First-principles data

| formula | symmetry | system | functional | remark | result |
|---|---|---|---|---|---|
| monoclinic Cu2CdGeTeSe3 (110) | Cm, #8 | half a layer of Cd termination above Se, from the bulk band edges | r2SCAN+rVV10 | - | E_vac − E_VBM 5.04 eV |
| monoclinic BiNiO3 (121) | P2_1/m, #11 | 3 O termination above O, from the bulk band edges | r2SCAN+U | - | CBM depth below vacuum 5.47 eV |
| monoclinic Bi10Mo3O24 | C2, #5 | niobium on the molybdenum site, site 4c at 0.13 0.96 0.93 | r2SCAN with HSE06 band edges | - | unpaired-electron count n_unp at a net charge of +1 0.00; unpaired-electron count n_unp at a net charge of 0 1; unpaired-electron count n_unp at a net charge of -1 0.00 |
| cubic ordered In0.25Al0.75P | P-43m, #215 | antisite phosphorus on the indium sublattice | r2SCAN with HSE06 band edges | - | ε(2+/1+) − Ev 1.21 eV; Ec − ε(2+/1+) 1.20 eV; ε(1+/0) − Ev 1.60 eV; Ec − ε(1+/0) 0.81 eV; ε(0/1-) − Ev 2.15 eV; Ec − ε(0/1-) 0.25 eV |
| β-Ga2O3 | - | interstitial nickel diffusion, 1+ charge state, unpaired electrons: 1 | r2SCAN meta-GGA | this method missed its lab check | migration barrier along [0 1 0] 0.08 eV |
| zinc-blende ZnSe | - | migration of the Ga(Zn)–V(Zn) pair, 1- charge state | RPA+ on HSE06's orbitals | this method missed its lab check | activation energy for 3D migration 1.70 eV |
| B20 NiSi (111) | - | Ni termination above 3 Si and, on the other side, Si termination above 3 Ni | r2SCAN meta-GGA | - | mean E_surf 1.08 J m-2; directionally averaged mean tensile surface stress f 4.3 N/m |
| Bi2TeS2 | R3m | Pb on Bi's site, site 3a at 0 0 0.21 | r2SCAN+rVV10 with HSE06 band edges | - | ε(3+/1-) − Ev 0.13 eV; Ec − ε(3+/1-) 1.03 eV |